Calculated properties

With HSEsol, we obtain for a (010) slab of AsCoS [Pca2₁] (11.0 Å film) (remark: doubtful: it includes the strain energy of another functional's geometry) a surface energy of 1.63 J/m².
With r2SCAN+D3(BJ), we obtain for Se substituting for S (6-fold site) in Bi₃S₂Te [P3̄m1] (1 in 12) a calculated gap between filled and empty levels of 0.000 eV.
Calculations on CaRuB (calcium ruthenium boride) [P4/nmm] with PBEsol yield a density of states within about 0.4 eV of the Fermi level of 0.592 states/eV per atom, a shear modulus (Hill average) of 27.84 GPa, a Young's modulus (Hill average) of 67.09 GPa, an elastic constant C13 of 6.24 GPa, an elastic constant C33 of 36.92 GPa and an elastic constant C44 of 10.09 GPa.
With HSE06, we obtain for neutral Ca on the Cd site in intermetallic CaPdCd [Pnma] (24-atom cell, from the pure elements) (remark: doubtful: it includes the strain energy of another functional's geometry) a formation energy of 0.49 eV.
With PBEsol, we obtain for In₃P₂Sb [Cmc2₁] a shear modulus (Hill average) of 26.24 GPa, a Young's modulus (Hill average) of 68.14 GPa, a Poisson's ratio (Hill average) of 0.298, a Vickers hardness (empirical estimate) of 3.962 GPa, a longitudinal speed of sound in a polycrystal of 4.196 km/s and a transverse speed of sound in a polycrystal of 2.250 km/s.
With r2SCAN, we obtain for Ga substituting for Ge in B₂CaGeO₆ [R3̄] (1 in 4) a substitution energy of 1.77 eV.
Calculations on Li substituting for Be (site 2 of 2) in BeP2 [C2/c] (1 in 8) with r2SCAN yield a lattice constant a of 10.04 Å, a lattice constant b of 10.05 Å, a lattice constant c of 8.099 Å, a mean distance from the doped site to its 4 nearest neighbours of 2.304 Å and a change in volume per atom of 2.385 %.
With PBEsol, we obtain for Nb substituting for In in delafossite CuInO₂ (1 in 7) a substitution energy of -1.01 eV.